formula  space group  case  method  remark  result
Bi6WO12  R-3  interstitial Bi  r2SCAN+rVV10 with HSE06 band edges  -  (3+/+) charge transition level above the VBM 1.94 eV; (3+/+) charge transition level below the CBM 1.38 eV; (+/−) charge transition level above the VBM 2.29 eV; (+/−) charge transition level below the CBM 1.03 eV
Al2GaP3  Cc  Mg substituting for Ga (Mg_Ga)  DFT-HSE06  -  (0/−) charge transition level above the VBM 0.08 eV; (0/−) charge transition level below the CBM 2.21 eV
wittichenite (Cu3BiS3)  -  Mg substituting for Cu (Mg_Cu), site 4a: 0.06 0.17 0.6  r2SCAN with HSE06 band edges  -  (+/−) charge transition level above the VBM 1.49 eV; (+/−) charge transition level below the CBM 0.22 eV
Ca2Sn  Pnma  interstitial Ca  DFT-HSE06  further charges may be stable  (2+/+) charge transition level above the VBM 0.36 eV; (2+/+) charge transition level below the CBM 0.03 eV; (+/0) charge transition level above the VBM 0.39 eV; (+/0) charge transition level below the CBM 0.00 eV
Y2OS2  P21/c  Cl on S's site, site 4e at 0.18 0.63 0.58  r2SCAN with HSE06 band edges  -  (+/0) charge transition level above the VBM 3.48 eV; (+/0) charge transition level below the CBM 0.10 eV
CaZrV2O8  I-4m2  La on Ca's site  r2SCAN with HSE06 band edges  further charges may be stable  (+/0) charge transition level above the VBM 3.52 eV; (+/0) charge transition level below the CBM 0.46 eV
Bi2O2Se  C2/c  interstitial H  DD-RSH-CAM  -  (+/0) charge transition level above the VBM 1.65 eV; (+/0) charge transition level below the CBM 0.00 eV
Bi2Mg2Sr  P-3m1  Mg vacancy (V_Mg)  r2SCAN+rVV10 with HSE06 band edges  -  (0/−) charge transition level above the VBM 0.02 eV; (0/−) charge transition level below the CBM 1.10 eV; (−/2−) charge transition level above the VBM 0.08 eV; (−/2−) charge transition level below the CBM 1.04 eV